DFT results

WMoN2 [P3m1, #156], (10-10) in-plane biaxial strain of -1.5% | PBE (remark: doubtful: the k-mesh, or the interpolation on it, may be too coarse) | ⟨vF⟩ 3.379 10⁵ m/s
ScPbPBr2 [P-6m2], at 1.5 GPa | HSEsol | calculated band gap Eg 1.44 eV
GeSiO4 [Cmmm], +1.6% biaxial strain in the (001) plane | GW (G0W0@LDA) | calculated smallest direct gap 5.226 eV
rock-salt PbTe [Fm-3m] | PET-OMat-S (machine-learned potential) | vL (polycrystal) 2.788 km/s | shear sound speed (polycrystalline) 1.502 km/s | Debye temperature from elastic constants 151.9 K [measured: longitudinal speed of sound 2910 m/s (rock-salt, ultrasonic), transverse speed of sound 1559 m/s, Debye temperature 125 K (cubic, single crystal)]
tetragonal bismuth oxybromide [P4/nmm, #129] | r²SCAN | calculated smallest direct gap 2.742 eV [measured: smallest direct gap 3.0 eV (293 K, optical absorption)]
GeSe (germanium selenide), two-dimensional structure | PBE | electron affinity 3.40 eV
HgO2 (mercury peroxide) [Pa-3, #205] | PBEsol | DOS within ~0.4 eV of EF 0.278 states/eV per atom
BaMgF2I2 [Cm] | r²SCAN | formation energy -2.84 eV/atom
LaY5Al2O12 [Cm, #8] | HSE06@PBE | calculated smallest direct gap 6.265 eV
ZnSe (zinc selenide) [P4/nmm, #129] | PET-OMat-S+D3(BJ) (machine-learned potential) | polycrystalline shear modulus in the Voigt-Reuss-Hill approximation 20.95 GPa | Young's modulus E in the Hill approximation 50.76 GPa | energy relative to zinc blende 157.6 meV atom⁻¹ | VRH Poisson's ratio 0.211 [measured: ZnSe (F-43m): shear modulus 29.1 GPa, Young's modulus 67.2 GPa (polycrystal, 298 K, chemical vapour deposited), Poisson's ratio 0.28 (polycrystal, CVD)]
CdZnTe2 [P3m1, #156] | PBEsol+D3 (remark: without LO-TO splitting) | highest Γ-point phonon frequency 192 cm^-1
TiTaSiGe [Pmm2], +1.6% biaxial strain in the (010) plane | PBEsol | unit-cell edge length a 3.571 Å | b-axis lattice constant 7.497 Å | c 4.708 Å | mass density 8.685 g/cm³ | average nearest-neighbor distance ⟨dNN⟩ 2.579 Å | shortest bond length from Ta to its first coordination sphere 2.564 Å